Compound; Symmetry; System; Theory; Mean transverse strain ε_trans [%]
In3GaAl2N6 (indium gallium aluminum nitride); P3m1; -0.75% uniaxial strain along [1-100]; DFT-PBEsol; 0.207
ordered In0.5GaAl0.5O3; R3; +0.5% uniaxial strain along [0001]; DFT-PBEsol; -0.107
C11b AlCr2; -; -1% uniaxial strain along [110]; DFT-PBE; 0.275
ZrTi2Nb2N5; R3m; -2.4% uniaxial strain along [0001]; DFT-r2SCAN; 0.894
YAlGa2N4 (yttrium aluminum gallium nitride); I-4; -1.6% uniaxial strain along [001]; DFT-r2SCAN; 0.645
Ti2ZrS3Se3; P3m1; +3% uniaxial strain along [1-100]; rev-vdW-DF2; -0.640
ordered Ge0.25Si0.75; P3m1; +0.8% uniaxial strain along [0001]; DFT-PBE; -0.106
HfNbSi2C4; P3m1; +0.75% uniaxial strain along [0001]; DFT-PBEsol; -0.190
CdZn5S6; R3m; +1% uniaxial strain along [0001]; DFT-PBEsol; -0.266
ScSbSe2Te; R3m; +1.5% uniaxial strain along [1-100]; PBE+D3(BJ); -0.413
Ti2CN; P3m1; +2.4% uniaxial strain along [0001]; DFT-PBE; -0.493
ordered Ta0.5Nb0.5VO5; P4; +1.6% uniaxial strain along [001]; DFT-PBEsol; -0.308
Ba2VNbO6 (barium vanadium niobium oxide); P4/mmm; -0.75% uniaxial strain along [001]; DFT-PBEsol; 0.165
24R-zinc(II) sulfide; -; +1% uniaxial strain along [0001]; DFT-PBEsol; -0.245
Ga4In3As3Sb4; R3m; -1.5% uniaxial strain along [0001]; DFT-PBE; 0.324
BiRuO3; R3c; -0.75% uniaxial strain along [0001]; DFT-PBE; 0.166
4H-SiC; P63mc; +0.8% uniaxial strain along [1-100]; DFT-PBEsol; -0.121
tetragonal tin(II) fluoride; -; +4.5% uniaxial strain along [001]; DFT-PBEsol; -0.969
LaRhAs (lanthanum rhodium arsenide); I41md; -1.5% uniaxial strain along [110]; DFT-r2SCAN; 0.499
ScBiAl2O6 (scandium bismuth aluminum oxide); R3; +0.8% uniaxial strain along [1-100]; DFT-PBE; -0.226
Sr2HfTiO6; P4/mmm; -1.2% uniaxial strain along [001]; DFT-PBEsol; 0.239
silicon dioxide; Pna21; +2.4% uniaxial strain along [001]; DFT-PBEsol; -0.143
GaAlAsSb; R3m; +2% uniaxial strain along [0001]; DFT-PBEsol; -0.385
kesterite-type SnCu2MgS4; -; +0.75% uniaxial strain along [001]; DFT-PBEsol; -0.308